Formula & Space group & Method & CBM effective mass [mₑ] \\
\hline
Tl2Ag2HgF6 & C2/m & r2SCAN & 0.93 \\
Na2Ag2PuSe4 & C2/m & r2SCAN & 9.90 \\
KCm2NbO6 & C2/m & r2SCAN & 3.50 \\
Na2Ga2GeSe6 & Fdd2 & r²SCAN+rVV10 & 0.36 \\
ZrSnO4 & I-4m2 & r2SCAN & 0.51 \\
C10H18O2 & C2 & r²SCAN+rVV10 & 5.40 \\
C9H20N4 & Cmc21 & r²SCAN+rVV10 & 3.20 \\
Ag4CdGe2S7 & Cc & r2SCAN & 0.19 \\
Rb2CuCdF6 & P4/mmm & r2SCAN & 23.00 \\
RbErCdBr6 & P-31c & r²SCAN+rVV10 & 0.83 \\
scheelite-type yttrium orthovanadate & - & r2SCAN & 3.80 \\
CdB2O2(OH)4 & C2/c & r2SCAN & 0.52 \\
BaSb2Xe5F22 & Fmmm & r2SCAN & 1.60 \\
Ba2PuAmO6 & Fm-3m & r2SCAN & 3.20 \\
TlHg2MoF6 & Immm & r²SCAN+U & 11.00 \\
calcium tungstate & Cmc21 & r2SCAN & 1.50 \\